* BaCu₂Ga (space group Pmmn, orthorhombic): DFT-r2SCAN unscreened free-electron (Drude) plasma energy 4.30 eV, smallest eigenvalue of the unscreened plasma frequency tensor 2.26 eV, position of the lowest plasmon resonance 2.87 eV, width Δ(ħω) of the transparency band above the plasmon 0.00 eV, plasmonic quality factor −ε1/ε2 at 633 nm 0.39, percentage of solar radiation absorbed by an opaque slab 39 %